DFT results

| compound | symmetry | case | theory | remark | result |
|---|---|---|---|---|---|
| WMo2ReS8 | Pmm2 | - | r2SCAN+D3(BJ) | - | d_max from Re to its first coordination shell 2.401 Å |
| TaReSi | Ima2 | +1.5% biaxial strain in the (100) plane, other dimensions held | r²SCAN | doubtful: a label or description may not fit the structure that was computed | d_max from Re to its first coordination shell 3.057 Å |
| ReBiO4 | Cmcm | -1% uniaxial strain along [001] | LDA | - | d_max from Re to its first coordination shell 2.009 Å; avg. transverse strain ε_T 0.259 % |
| Re3B | Cmcm | at 3 GPa | PBE | - | d_max from Re to its first coordination shell 2.242 Å; volume strain ε_V -0.802 % |
| Mo3ReS6Se2 | Cm | -0.75% biaxial strain in the (100) plane | PBE+D3(BJ) | - | d_max from Re to its first coordination shell 2.541 Å; strain component in the direction normal to (100) 0.337 % |
| ThReB4 | Cmmm | +2% biaxial strain in the (001) plane | r²SCAN | - | d_max from Re to its first coordination shell 2.768 Å; strain component in the direction normal to (001) -1.152 % |